{"formula": "*MoOBr → *MoBr + *O over Mo(110)", "xc": "harmonic transition-state theory on RPBE//rev-vdW-DF2", "remark": "further bonds break past the saddle", "log10 of the forward rate constant in s⁻¹ at 200 °C": 8.1, "log10 of the forward rate constant in s⁻¹ at 300 °C": 8.9, "log10 of the forward rate constant in s⁻¹ at 400 °C": 9.4, "common logarithm of the rate constant of the back reaction in s⁻¹ per site, at 300 °C and unit coverages": 7.7}
{"formula": "H2O* + I* → HI* + OH* on CoAl(110) (Al/Co termination)", "xc": "harmonic transition-state theory on rev-vdW-DF2", "remark": "this method missed its lab check on barriers", "common logarithm of the rate constant of the forward reaction in s⁻¹ per site, at 200 °C and unit coverages": -1.4, "common logarithm of the rate constant of the forward reaction in s⁻¹ per site, at 300 °C and unit coverages": 0.9, "common logarithm of the rate constant of the forward reaction in s⁻¹ per site, at 400 °C and unit coverages": 2.5, "common logarithm of the rate constant of the back reaction in s⁻¹ per site, at 300 °C and unit coverages": 10.4}
{"formula": "reaction (Cp)* → CHCHCHCHCH* on N/Ti-terminated TiN(100)", "xc": "harmonic transition-state theory on rev-vdW-DF2", "remark": "this method missed its lab check on barriers", "log10 of the forward rate constant in s⁻¹ at 200 °C": -12.8, "log10 of the forward rate constant in s⁻¹ at 300 °C": -8.4, "log10 of the forward rate constant in s⁻¹ at 400 °C": -5.3, "300 °C reverse rate constant, log10(k/s⁻¹)": 11.0}
{"formula": "the reaction CH2NH2* → CHNH2* + H* on Ru(10-11)", "xc": "harmonic transition-state theory on r2SCAN+rVV10//rev-vdW-DF2", "remark": "the same calculation in rev-vdW-DF2 missed its lab check on barriers", "log10 of the forward rate constant in s⁻¹ at 200 °C": 10.4, "log10 of the forward rate constant in s⁻¹ at 300 °C": 10.8, "log10 of the forward rate constant in s⁻¹ at 400 °C": 11.2, "common logarithm of the rate constant of the back reaction in s⁻¹ per site, at 300 °C and unit coverages": 6.7}
{"formula": "reaction SiCl* → Cl* + Si* on Sc/Si-terminated ScSi(010) (axes c < a < b)", "xc": "harmonic transition-state theory on rev-vdW-DF2", "remark": "this method missed its lab check on barriers; a bond is so stretched that an adsorbate may be little more than its pieces", "log10 of the forward rate constant in s⁻¹ at 200 °C": 11.9, "log10 of the forward rate constant in s⁻¹ at 300 °C": 12.0, "log10 of the forward rate constant in s⁻¹ at 400 °C": 12.0}
{"formula": "*CH3C(CH)OH → *CH3C(CH)O + *H over Ir(111)", "xc": "harmonic transition-state theory on optB88-vdW//rev-vdW-DF2", "remark": "the same calculation in rev-vdW-DF2 missed its lab check on barriers", "log10 of the forward rate constant in s⁻¹ at 200 °C": 10.5, "log10 of the forward rate constant in s⁻¹ at 300 °C": 11.1, "log10 of the forward rate constant in s⁻¹ at 400 °C": 11.6, "common logarithm of the rate constant of the back reaction in s⁻¹ per site, at 300 °C and unit coverages": 4.4}
{"formula": "H loss from cyclo[C(CH2)CCHCHCH]* to the surface, giving cyclo[C(CH)CCHCHCH]* + H*, on Al/Sc-terminated Al3Sc(111)", "xc": "harmonic transition-state theory on r2SCAN+rVV10//rev-vdW-DF2", "remark": "the same calculation in rev-vdW-DF2 missed its lab check on barriers", "log10 of the forward rate constant in s⁻¹ at 200 °C": 3.1, "log10 of the forward rate constant in s⁻¹ at 300 °C": 4.9, "log10 of the forward rate constant in s⁻¹ at 400 °C": 6.2, "common logarithm of the rate constant of the back reaction in s⁻¹ per site, at 300 °C and unit coverages": 3.5}
{"formula": "Al–Cl bond scission on Al-terminated RuAl(100) (*Al(N(CH3)2)Cl2 → *Al(N(CH3)2)Cl + *Cl)", "xc": "harmonic transition-state theory on rev-vdW-DF2", "remark": "this method missed its lab check on barriers", "log10 of the forward rate constant in s⁻¹ at 200 °C": 7.4, "log10 of the forward rate constant in s⁻¹ at 300 °C": 8.5, "log10 of the forward rate constant in s⁻¹ at 400 °C": 9.2, "common logarithm of the rate constant of the back reaction in s⁻¹ per site, at 300 °C and unit coverages": 12.0, "common logarithm of the reaction probability per molecule striking the surface from the gas at 300 °C": 0.0}
{"formula": "AlH(CH3)2I* + TiI3* → Ti(CH3)I3* + AlH(CH3)I* on Al3Ti(110) (Al termination)", "xc": "harmonic transition-state theory on optB88-vdW//rev-vdW-DF2", "remark": "the same calculation in rev-vdW-DF2 missed its lab check on barriers; a bond is so stretched that an adsorbate may be little more than its pieces", "common logarithm of the rate constant of the forward reaction in s⁻¹ per site, at 200 °C and unit coverages": 5.1, "common logarithm of the rate constant of the forward reaction in s⁻¹ per site, at 300 °C and unit coverages": 6.2, "common logarithm of the rate constant of the forward reaction in s⁻¹ per site, at 400 °C and unit coverages": 6.9}
{"formula": "decomposition of the BH adsorbate to B and H adatoms on nickel (111)", "xc": "harmonic transition-state theory on r2SCAN+rVV10//rev-vdW-DF2", "remark": "the same calculation in rev-vdW-DF2 missed its lab check on barriers", "log10 of the forward rate constant in s⁻¹ at 200 °C": 6.6, "log10 of the forward rate constant in s⁻¹ at 300 °C": 7.8, "log10 of the forward rate constant in s⁻¹ at 400 °C": 8.7, "common logarithm of the rate constant of the back reaction in s⁻¹ per site, at 300 °C and unit coverages": 10.5}
{"formula": "H loss from cyclo[C(CH2CH3)(SiH2)CHCHCHCH]* to the surface, giving cyclo[C(CH2CH3)(SiH)CHCHCHCH]* + H*, on Ni/Si-terminated NiSi(111)", "xc": "harmonic transition-state theory on r2SCAN+rVV10//rev-vdW-DF2", "remark": "the same calculation in rev-vdW-DF2 missed its lab check on barriers; the surface itself rearranges; a lower path, on which other bonds change too, may exist; the barrier may be too low, as DFT didn't follow the whole path", "log10 of the forward rate constant in s⁻¹ at 200 °C": 12.9, "log10 of the forward rate constant in s⁻¹ at 300 °C": 12.9, "log10 of the forward rate constant in s⁻¹ at 400 °C": 12.9, "common logarithm of the rate constant of the back reaction in s⁻¹ per site, at 300 °C and unit coverages": 5.3}
{"formula": "the reaction CH3NHC* → CH3NC* + H* on W(110)", "xc": "harmonic transition-state theory on rev-vdW-DF2", "remark": "this method missed its lab check on barriers", "log10 of the forward rate constant in s⁻¹ at 200 °C": 3.9, "log10 of the forward rate constant in s⁻¹ at 300 °C": 5.7, "log10 of the forward rate constant in s⁻¹ at 400 °C": 6.9, "common logarithm of the rate constant of the back reaction in s⁻¹ per site, at 300 °C and unit coverages": -1.4}